| compound | system | functional | remark | ¹⁷O quadrupolar coupling constant C_Q [MHz] |
|---|---|---|---|---|
| amorphous InGaZnO4 with a low mass density of 4.75 g cm⁻³ | O atom (bonded to 1 In and 3 Zn at 1.90 to 2.13 Å), undefected host, quenched structure no. 2 | r²SCAN with semicore states | such values missed their lab check; a learned potential made the glass | 2.93 |